orthorhombic V6Si5(010) on top of rhombohedral Al2O3(01-12) by r2SCAN+rVV10 with HSE06 band edges (remark: this method failed a lab check: a barrier's change between two metals on one substrate) -> barrier height ΦBn 3.67 eV, barrier height ΦBp 4.52 eV